1. aqueous conversion of [Co(NH3)2(H2O)4]²⁺ (octahedral, quartet) to [Co(NH3)2(H2O)3]²⁺ (trigonal bipyramidal, quartet), H₂O(l) used to balance the equation: LC-ωPBE-D3(BJ)/SMD//B3LYP-D4 with no outer waters (remark: not checked against measurements) standard Gibbs energy change at 25 °C 3.8 kJ/mol
2. gaseous RuOBr3⁺, triplet, cation of: tribromooxoruthenium: ωB97M-V//ωB97X-D3(BJ) (remark: the singlet is spin-contaminated, so the true gap is probably about twice this) electronic energy of the singlet relative to the triplet 0.20 eV
3. gas-phase dissociation GeCl3(NHMe) → GeCl2(NHMe) + Cl: ωB97M-V//ωB97X-D3(BJ) (remark: not checked against measurements) bond dissociation energy at 0 K 3.83 eV
4. clean Ru(0001) surface, band of the antisymmetric deformation of CH3 bonded to N (mixed with the umbrella of CH3 bonded to N; the higher in wavenumber of 2 such; 2 modes per cell) at the reacting site before the step NMe2* + H* → HNMe2 (earlier: HNMe2 dissociates at a bond to H), slab model with a cell area of 1.0 nm²: PBEsol (remark: not checked against measurements) infrared intensity (per cell, field normal to the surface) 1.3 km/mol
5. interstitial O at the coincidence interface of Al3Sc(111) with O-terminated α-quartz SiO2(0001), A = 0.87 nm² per solute, coincidence lattice of 3:4 surface meshes, azimuthal rotation 30°, SiO₂ strained by 1.7% and 1.7%: PBEsol (remark: not checked against measurements; an idealized interface, with no sites tried inside the SiO2; the partner has distorted; a lower structure may exist) segregation energy from an interstitial site in bulk Al3Sc (negative if bound) (most stable site) -1.99 eV
6. the gas-phase dissociation SiF4(py) → SiF4 + pyridine, py: pyridine: PBE0-D3(BJ)//ωB97X-D3(BJ) (remark: not checked against measurements) bond dissociation energy at 0 K 0.40 eV
7. Cu₂O(100) with 5.6 bridging OH/nm² (model of native copper oxide), reaction [C2H3O2]* + Ru(tmm)(CO)3 → [C2H3O2]Ru(tmm)(CO)2* + CO (Ru(tmm)(CO)3 = tricarbonyl(trimethylenemethane)ruthenium) at a full inhibitor layer of acetic acid (bound by AcOH + OH* → C2H3O2* + H2O; 5.6 per nm²), less one molecule per cell,, surface cell area 1.43 nm², p = 10 Pa: transition-state theory on rev-vdW-DF2//r2SCAN+rVV10 (remark: not checked against measurements; an unconfirmed saddle; with estimated vibrations) Arrhenius activation energy of the reaction from the adsorbed state (250 °C) 2.06 eV, log10 of the rate constant of the reaction from the adsorbed state in s⁻¹ (250 °C) -7.5, log10 of the reverse rate constant in s⁻¹ (250 °C) 7.5, log10 of the reaction probability per collision (250 °C) -20.7
8. LuSi (Cmcm), silicon-on-lutetium-site plus lutetium monovacancy pair: r2SCAN + transition-state theory with r2SCAN vibrations (remark: this method missed its lab check on diffusion in compounds; its lowest form is 2 × Lu vacancy plus Si interstitial; a lower path may exist) log10 of the defect's own diffusion coefficient in cm²/s at 300 °C (along c) -17.3